Calculations on a N dopant on an O site in monoclinic HfO$_{2}$ (space group P2$_{1}$/c) (at the O site with 3 Hf neighbors (average distance 2.08 Å), spin moment 1 μB in the +4 charge state and 0 μB in the +3 charge state, with the +4 charge state in a metastable structure) with r2SCAN meta-GGA (remark: it has rearranged away from the named sites; one charge is never the lowest (negative U); such energies were too low in their lab check) yield a classical (Franck-Condon) emission energy for radiative electron capture at charge +4 of 2.87 eV.
Calculations on an As dopant on an O site in beta-Ga$_{2}$O$_{3}$ (space group C2/m) (at the O site with 3 Ga neighbors (average distance 1.91 Å), spin moment 1 μB in the +2 charge state and 0 μB in the +1 charge state, with the +1 charge state in a metastable structure) with DD-r2SCAN (remark: one charge is never the lowest (negative U); such values missed their lab check) yield a classical (Franck-Condon) emission energy for radiative electron capture at charge +2 of 1.46 eV and a vertical electron photoionization energy of the defect in charge state +1 of 3.80 eV.
Calculations on a Sc dopant on a Si site in quartz (SiO$_{2}$) (space group P3$_{2}$21) (μ$_{tot}$(q = 0) = 1 μB, μ$_{tot}$(q = -1) = 0 μB) with HISS (remark: such values missed their lab check) yield a classical (Franck-Condon) emission energy for radiative electron capture at charge 0 of 5.17 eV, a vertical electron photoionization energy of the defect in charge state -1 of 8.25 eV, a vertical luminescence energy for valence-band hole capture, initial defect charge -1 of 0.73 eV and an E$_{abs}$ for hole photoemission to the valence band from q = 0 (vertical) of 3.81 eV.
Calculations on a Rh dopant on a Si site in β-Si$_{3}$N$_{4}$ (μ$_{tot}$(q = 0) = 1 μB, μ$_{tot}$(q = -1) = 2 μB) with HISS (remark: such values missed their lab check) yield a classical (Franck-Condon) emission energy for radiative electron capture at charge 0 of 3.47 eV, a vertical electron photoionization energy of the defect in charge state -1 of 5.03 eV, a vertical luminescence energy for valence-band hole capture, initial defect charge -1 of 1.59 eV and an E$_{abs}$ for hole photoemission to the valence band from q = 0 (vertical) of 3.16 eV.